Compound	Case	Theory	Remark	log10 relative uptake rate (H-terminated Si vs. SiO2, 400 °C)	log10 relative uptake rate (H-terminated Si vs. SiO2, 500 °C)	log10 relative uptake rate (H-terminated Si vs. SiO2, 600 °C)
(2×1)-reconstructed Si(100) with each dimer atom capped by a single H compared with amorphous SiO2 bearing 4.1 OH/nm²	initial uptake of Si2H6 with no inhibitor, p_precursor = 10 Pa	transition-state theory on r2SCAN+rVV10 (no better than guessing on published processes)	this method missed its lab check on sticking probabilities; first steps on ideal surfaces, not a film's selectivity; one patch of a glass that a learned potential made; the slab has a lower form; this approach missed its lab check on selectivity	-5.2	-4.3	-3.6